DFT results

amorphous InGaZnO$_4$ cooled from the melt at 270 K/ps, Ga atom (neighbours O at 1.82, 1.82, 1.84 and 1.91 Å; nearest metal Zn at 2.99 Å; 4.48 Å from the defect) at an O vacancy (charge +1; the missing O was bonded to 1 In and 3 Zn; nearest metals In at 1.8 Å, Zn at 2.2 Å, Zn at 2.4 Å, Zn at 2.5 Å and Ga at 3.5 Å) by HSE06 on r²SCAN geometries (remark: a learned potential made the glass; it may ionize in a larger cell; this form is never the stable one in HSE06) -> local s spin magnetization inside the PAW sphere 0.006 electrons, n$_p$↑ − n$_p$↓ within the atomic PAW sphere 0.006 electrons, d-orbital spin population in the atom's PAW sphere 0.001 electrons